DFT results

We ran r2SCAN+rVV10 with HSE06 band edges on 1L-BiOI/PtTe₂ (remark: this method failed a lab check: a barrier's change between two contacts, against spectra) and found that its electron Schottky barrier is -0.328 eV. We ran r2SCAN with hybrid band edges on an a-Al₀.₅Ca₀.₅O₀.₇₆N₀.₃₃/4H-SiC gate stack (remark: a learned potential made the glass; this method failed a lab check: barrier for electrons) and found that its conduction band discontinuity (Al₀.₅Ca₀.₅O₀.₇₆N₀.₃₃ minus 4H-SiC) is 0.037 eV. We ran r2SCAN with hybrid band edges on an a-Ti₀.₉Ta₀.₁O₂.₀₅/GaN gate stack (remark: a learned potential made the glass; this method failed a lab check: barrier for electrons) and found that its conduction band discontinuity (Ti₀.₉Ta₀.₁O₂.₀₅ minus GaN) is 0.624 eV. When monolayer BiOBr on Os(10-10) is calculated with r2SCAN+rVV10 with HSE06 band edges (remark: this method failed a lab check: a barrier's change between two contacts, against spectra), the electron Schottky barrier is -0.475 eV. When 1L-PbI₂/VTe₂ is calculated with r2SCAN+rVV10 with HSE06 band edges (remark: this method failed a lab check: a barrier's change between two contacts, against spectra), the electron Schottky barrier is 0.485 eV. When the LaRh₃/AlGaAs₂(001) interface is calculated with r2SCAN with HSE06 band edges (remark: this method failed its lab check), the electron Schottky barrier is 0.66 eV and the hole Schottky barrier is 1.08 eV. We ran r2SCAN+rVV10 with HSE06 band edges on the CuS(0001) [P6₃/mmc]/InGaAs₂(100) [P4̄m2] [zincblende (110)] interface (remark: this method failed a lab check: a barrier's change between two metals on one substrate) and found that its electron Schottky barrier is 0.37 eV and its hole Schottky barrier is 0.19 eV. When the YZn(110) [Pm3̄m]/MgO(100) [Fm3̄m] interface is calculated with r2SCAN+rVV10 with HSE06 band edges (remark: this method failed a lab check: a barrier's change between two metals on one substrate), the electron Schottky barrier is 2.16 eV. We ran r2SCAN+rVV10 with HSE06 band edges on 1L-BiOI/Ru(101̄0) (remark: this method failed a lab check: a barrier's change between two contacts, against spectra) and found that its electron Schottky barrier is -0.524 eV. We ran r2SCAN+rVV10 with HSE06 band edges on the Pt₂Si(100) [I4/mmm]/PbSe(100) [Fm3̄m] interface (remark: this method failed a lab check: a barrier's change between two metals on one substrate) and found that its electron Schottky barrier is -0.06 eV. When the Pd₂Si(101̄0) [P6̄2m]/GaAs(110) [F4̄3m] interface is calculated with r2SCAN+rVV10 with HSE06 band edges (remark: this method failed a lab check: a barrier's change between two metals on one substrate), the electron Schottky barrier is 0.84 eV and the hole Schottky barrier is 0.46 eV. When 1L-PbI₂/Mo(110) is calculated with r2SCAN+rVV10 with HSE06 band edges (remark: the sheet didn't stay whole; this method failed a lab check: a barrier's change between two contacts, against spectra), the electron Schottky barrier is 0.808 eV. When the LaMg₂(100) [Fd3̄m]/BiSe₂(101̄) [C2/m] interface is calculated with r2SCAN+rVV10 with HSE06 band edges (remark: this method failed a lab check: a barrier's change between two metals on one substrate), the electron Schottky barrier is 0.11 eV and the hole Schottky barrier is 0.60 eV. We ran r2SCAN+rVV10 with HSE06 band edges on monolayer BiOI on TaC(100) (remark: this method failed a lab check: a barrier's change between two contacts, against spectra) and found that its electron Schottky barrier is -0.688 eV. We ran r2SCAN with HSE06 band edges on the Sc₃In/InGaAs₂(001) interface (remark: this method failed its lab check) and found that its electron Schottky barrier is -0.57 eV and its hole Schottky barrier is 1.09 eV. When Ta on AlGaAs2(110) is calculated with r2SCAN with HSE06 band edges (remark: this method failed a lab check: a barrier's change between two contacts on one III–V crystal; this method failed a lab check: a barrier's change between two nitrides or other such compounds on Si or Ge), the electron Schottky barrier is 0.84 eV and the hole Schottky barrier is 0.90 eV. We ran r2SCAN+rVV10 with HSE06 band edges on the CuAl₂(110) [I4/mcm]/Pb₂ZrTiO₆(110) [I4mm] [perovskite (100)] interface (remark: this method failed a lab check: a barrier's change between two metals on one substrate) and found that its electron Schottky barrier is 0.26 eV and its hole Schottky barrier is 2.85 eV. We ran r2SCAN with HSE06 band edges on the Y/InAlP₂(001) interface (remark: this method failed a lab check: a barrier's change between two contacts on one III–V crystal; this method failed a lab check: a barrier's change between two nitrides or other such compounds on Si or Ge) and found that its electron Schottky barrier is 0.99 eV and its hole Schottky barrier is 1.24 eV. Measurements on Cu on SiO2 (amorphous) find a Schottky barrier for electrons of 3.97 eV (film, SiO2 electron affinity taken as 0.9 eV, C-V). We ran r2SCAN+rVV10 with HSE06 band edges on the Cu(001)–SiO₂(111) (α-cristobalite type) interface and found that its electron Schottky barrier is 2.21 eV. When the Yb₃Ge₅/Ga₂AsP(110) interface is calculated with r2SCAN with HSE06 band edges (remark: this method failed a lab check: a barrier's change between two contacts on one III–V crystal; this method failed a lab check: a barrier's change between two nitrides or other such compounds on Si or Ge), the electron Schottky barrier is 0.76 eV and the hole Schottky barrier is 1.05 eV. When 1L-BiOBr/Sc(0001) is calculated with r2SCAN+rVV10 with HSE06 band edges (remark: this method failed a lab check: a barrier's change between two contacts, against spectra), the electron Schottky barrier is -0.884 eV. When 1L-PbI₂/Y(0001) is calculated with r2SCAN+rVV10 with HSE06 band edges (remark: the sheet didn't stay whole; this method failed a lab check: a barrier's change between two contacts, against spectra), the electron Schottky barrier is 1.482 eV. When an a-Ti₀.₇Sm₀.₃O₁.₈₅/4H-SiC gate stack is calculated with r2SCAN with hybrid band edges (remark: a learned potential made the glass; this method failed a lab check: barrier for electrons; 4f levels left out), the conduction band discontinuity (Ti₀.₇Sm₀.₃O₁.₈₅ minus 4H-SiC) is -0.184 eV. We ran r2SCAN+rVV10 with HSE06 band edges on monolayer PbI2 on Ir(110) (remark: the sheet didn't stay whole; this method failed a lab check: a barrier's change between two contacts, against spectra) and found that its electron Schottky barrier is 0.301 eV. When the TiN/InGaAs₂(110) interface is calculated with r2SCAN with HSE06 band edges (remark: this method failed a lab check: a barrier's change between two contacts on one III–V crystal; this method failed a lab check: a barrier's change between two nitrides or other such compounds on Si or Ge), the electron Schottky barrier is -0.23 eV. We ran r2SCAN with HSE06 band edges on the Au/InAlAs₂(001) interface (remark: this method failed a lab check: a barrier's change between two contacts on one III–V crystal; this method failed a lab check: a barrier's change between two nitrides or other such compounds on Si or Ge) and found that its electron Schottky barrier is 0.66 eV and its hole Schottky barrier is 0.70 eV. We ran r2SCAN+rVV10 with HSE06 band edges on P-6m2 MoP(10-10) on I-43d Bi4Si3O12(100) (remark: this method failed a lab check: a barrier's change between two metals on one substrate) and found that its electron Schottky barrier is 1.82 eV. When the NbAu₂(101̄0) [P6/mmm]/PbBr₂(001) [Pnma] interface is calculated with r2SCAN+rVV10 with HSE06 band edges (remark: this method failed a lab check: a barrier's change between two metals on one substrate), the electron Schottky barrier is 0.39 eV. We ran r2SCAN with HSE06 band edges on the Tl/Cd₂SeTe(001) interface (remark: this method failed a lab check: a barrier's change between two contacts on one III–V crystal; this method failed a lab check: a barrier's change between two nitrides or other such compounds on Si or Ge) and found that its electron Schottky barrier is 0.00 eV. When the TiSi₂/CdZnTe₂(001) interface is calculated with r2SCAN with HSE06 band edges (remark: this method failed a lab check: a barrier's change between two contacts on one III–V crystal; this method failed a lab check: a barrier's change between two nitrides or other such compounds on Si or Ge), the electron Schottky barrier is 0.71 eV and the hole Schottky barrier is 0.77 eV. We ran r2SCAN with hybrid band edges on an a-Ba₀.₇Al₀.₃O₁.₁₅/GaN gate stack (remark: a learned potential made the glass; this method failed a lab check: barrier for electrons) and found that its conduction band discontinuity (Ba₀.₇Al₀.₃O₁.₁₅ minus GaN) is 1.72 eV. When an a-Ti₀.₉Y₀.₁O₁.₉₅/GaN gate stack is calculated with r2SCAN with hybrid band edges (remark: a learned potential made the glass; this method failed a lab check: barrier for electrons), the conduction band discontinuity (Ti₀.₉Y₀.₁O₁.₉₅ minus GaN) is 0.748 eV.